rev-vdW-DF2 gives a nanosheet of alpha-tin monoxide in P4/nmm (thickness of 2 layers) a mean nearest-neighbour distance of 2.244 angstrom, a z_max − z_min of the atomic positions of 7.261 angstrom and an average interlayer spacing of 4.908 angstrom.
r2SCAN+D3(BJ) gives a nanosheet of orthorhombic hafnium pentatelluride in Cmcm (1 ML) a mean nearest-neighbour distance of 2.884 angstrom, a z_max − z_min of the atomic positions of 5.328 angstrom, a lattice parameter a of 4.011 angstrom and a unit-cell parameter b of 13.71 angstrom.
DFT-PBEsol predicts that a (112̄0)-oriented rhombohedral TaTiC₂ surface in R3̄m (7.7 Å slab) has a mean nearest-neighbour distance of 2.112 angstrom, a distance between the top and bottom atomic planes of the slab of 6.169 angstrom and a shortest nearest-neighbor distance of 2.036 angstrom.
DFT-PBE gives the (110) surface of beta-Ga2O3 in C2/m (12.0 Å film) (remark: doubtful: the cells may differ in a second way, such as a distortion that only some of them made, so their differences needn't come from the stated change) a mean nearest-neighbour distance of 1.858 angstrom and a shortest nearest-neighbor distance of 1.815 angstrom.
PBE+D3(BJ) predicts that a sheet of HfTe2 in P63mc (3 layers) has a mean nearest-neighbour distance of 2.874 angstrom, a z_max − z_min of the atomic positions of 17.10 angstrom and an average interlayer spacing of 6.750 angstrom.
DFT-PBEsol predicts that a (100)-oriented monoclinic CuAgZr₄ surface in C2/m (5.7 Å slab) has a mean nearest-neighbour distance of 2.790 angstrom, a distance between the top and bottom atomic planes of the slab of 3.343 angstrom and a shortest nearest-neighbor distance of 2.771 angstrom.
DFT-PBEsol predicts that the (010) surface of CoFe in Cmmm (12.0 Å film) has a mean nearest-neighbour distance of 2.400 angstrom, a distance between the top and bottom atomic planes of the slab of 10.11 angstrom and a shortest nearest-neighbor distance of 2.357 angstrom.
DFT-PBE predicts that a (100)-oriented orthorhombic GaScO₃ surface in Pnma (8.1 Å slab) has a mean nearest-neighbour distance of 1.948 angstrom, a distance between the top and bottom atomic planes of the slab of 7.074 angstrom and a shortest nearest-neighbor distance of 1.890 angstrom.
DFT-PBE gives a (001)-oriented monoclinic CuCo₂ surface in P2/m (18.5 Å slab) a mean nearest-neighbour distance of 2.452 angstrom, a distance between the top and bottom atomic planes of the slab of 16.55 angstrom and a shortest nearest-neighbor distance of 2.377 angstrom.
DFT-PBEsol predicts that a (112̄0)-oriented trigonal AlCuAg surface in P3m1 (4.2 Å slab) has a mean nearest-neighbour distance of 2.535 angstrom, a distance between the top and bottom atomic planes of the slab of 2.896 angstrom and a shortest nearest-neighbor distance of 2.400 angstrom.
PBE+D3(BJ) gives a nanosheet of orthorhombic MoSeTe in Pnma (1 ML) a mean nearest-neighbour distance of 2.628 angstrom, a z_max − z_min of the atomic positions of 4.179 angstrom, a lattice parameter a of 3.315 angstrom and a unit-cell parameter b of 6.020 angstrom.
DFT-PBEsol gives a (100)-oriented α-tungsten diphosphide surface (7.4 Å slab) a mean nearest-neighbour distance of 2.415 angstrom, a distance between the top and bottom atomic planes of the slab of 5.731 angstrom and a shortest nearest-neighbor distance of 2.270 angstrom.
PBE+D3(BJ) predicts that a nanosheet of trigonal tin dioxide in P3̄m1 (1 ML) has a mean nearest-neighbour distance of 2.121 angstrom, a z_max − z_min of the atomic positions of 2.035 angstrom and a lattice parameter a of 3.223 angstrom.
DFT-PBEsol predicts that a (110)-oriented film of cadmium sulfide (approx. thickness 10 Å, O instead of the outermost S) has a mean nearest-neighbour distance of 2.318 angstrom, a z_max − z_min of the atomic positions of 7.250 angstrom and a substituent–host nearest-neighbor distance in the film of 2.166 angstrom.
DFT-PBEsol gives a (100)-oriented monoclinic Sc₄YN₅ surface in C2/m (9.3 Å slab) a mean nearest-neighbour distance of 2.091 angstrom, a distance between the top and bottom atomic planes of the slab of 7.836 angstrom and a shortest nearest-neighbor distance of 2.009 angstrom.
DFT-PBEsol predicts that a (100)-oriented film of Al₂Cd (film thickness ~7 Å, {110}-oriented with respect to the parent cubic axes, Mg in place of the outermost Cd) has a mean nearest-neighbour distance of 2.796 angstrom, a z_max − z_min of the atomic positions of 5.874 angstrom and a substituent–host nearest-neighbor distance in the film of 2.937 angstrom.
DFT-PBEsol gives a (112̄0)-oriented trigonal ZrTi₂CN₂ surface in P3m1 (9.3 Å slab) a mean nearest-neighbour distance of 2.074 angstrom, a distance between the top and bottom atomic planes of the slab of 7.849 angstrom and a shortest nearest-neighbor distance of 1.975 angstrom.
r2SCAN+D3(BJ) gives a nanosheet of rhombohedral Mo₄Se₇S in R3m (1 ML) a mean nearest-neighbour distance of 2.484 angstrom, a z_max − z_min of the atomic positions of 3.363 angstrom and a lattice parameter a of 6.573 angstrom.
DFT-PBE predicts that a (010)-oriented monoclinic Bi₂Sb₂Te₅Se surface in Cm (6.4 Å slab) has a mean nearest-neighbour distance of 2.829 angstrom, a distance between the top and bottom atomic planes of the slab of 4.526 angstrom and a shortest nearest-neighbor distance of 2.627 angstrom.
DFT-PBE predicts that the (11-20) surface of CSi3 in P3m1 (6.8 Å film) has a mean nearest-neighbour distance of 1.983 angstrom, a distance between the top and bottom atomic planes of the slab of 6.528 angstrom and a shortest nearest-neighbor distance of 1.828 angstrom.
DFT-PBEsol gives a (001)-oriented orthorhombic Fe₂MoB₄ surface in Immm (18.8 Å slab) a mean nearest-neighbour distance of 1.932 angstrom, a distance between the top and bottom atomic planes of the slab of 17.05 angstrom and a shortest nearest-neighbor distance of 1.776 angstrom.
DFT-PBEsol predicts that the (010) surface of Ti3NbCN3 in Cm (6.0 Å film) has a mean nearest-neighbour distance of 2.011 angstrom, a distance between the top and bottom atomic planes of the slab of 4.667 angstrom and a shortest nearest-neighbor distance of 1.949 angstrom.
DFT-PBEsol predicts that a (110)-oriented tetragonal lanthanum dicarbide surface in I4/mmm (16.5 Å slab) has a mean nearest-neighbour distance of 1.737 angstrom, a distance between the top and bottom atomic planes of the slab of 13.80 angstrom and a shortest nearest-neighbor distance of 1.290 angstrom.
DFT-PBEsol gives a (100)-oriented orthorhombic Co₂W₂BAs surface in Pmn2₁ (6.8 Å slab) a mean nearest-neighbour distance of 2.142 angstrom, a distance between the top and bottom atomic planes of the slab of 5.692 angstrom and a shortest nearest-neighbor distance of 1.934 angstrom.
DFT-PBEsol predicts that a (101̄1)-oriented rhombohedral Ni₂Fe₃ surface in R3̄m (9.9 Å slab) has a mean nearest-neighbour distance of 2.363 angstrom, a distance between the top and bottom atomic planes of the slab of 8.903 angstrom and a shortest nearest-neighbor distance of 2.275 angstrom.
DFT-PBE gives a (100)-oriented film of ZnZr₂ (approx. thickness 8 Å, Au instead of the outermost Zn) a mean nearest-neighbour distance of 2.891 angstrom, a z_max − z_min of the atomic positions of 6.398 angstrom and a substituent–host nearest-neighbor distance in the film of 2.878 angstrom.
PBE+D3(BJ) predicts that a nanosheet of O1-nickel dioxide (1 ML) has a mean nearest-neighbour distance of 1.881 angstrom, a z_max − z_min of the atomic positions of 1.896 angstrom and a lattice parameter a of 2.814 angstrom.
DFT-PBEsol gives a (010) film of InI (about 12 Å thick, with K for the outermost In) a mean nearest-neighbour distance of 3.340 angstrom, a z_max − z_min of the atomic positions of 10.09 angstrom and a substituent–host nearest-neighbor distance in the film of 3.327 angstrom.
DFT-PBE gives a (100)-oriented monoclinic PdIr₄ surface in C2/m (11.9 Å slab) a mean nearest-neighbour distance of 2.647 angstrom, a distance between the top and bottom atomic planes of the slab of 10.72 angstrom and a shortest nearest-neighbor distance of 2.564 angstrom.
DFT-PBE gives a (001)-oriented rocksalt tin monophosphide surface in Fm3̄m (5.6 Å slab) a mean nearest-neighbour distance of 2.687 angstrom, a distance between the top and bottom atomic planes of the slab of 3.053 angstrom and a shortest nearest-neighbor distance of 2.687 angstrom.
DFT-PBEsol predicts that a (010)-oriented monoclinic NiFeB₂ surface in P2₁/m (9.0 Å slab) (remark: doubtful) has a mean nearest-neighbour distance of 1.920 angstrom, a distance between the top and bottom atomic planes of the slab of 7.449 angstrom and a shortest nearest-neighbor distance of 1.757 angstrom.
DFT-PBE gives a (100)-oriented orthorhombic SnCuAg₂ surface in Pmmn (7.1 Å slab) a mean nearest-neighbour distance of 2.859 angstrom, a distance between the top and bottom atomic planes of the slab of 5.036 angstrom and a shortest nearest-neighbor distance of 2.796 angstrom.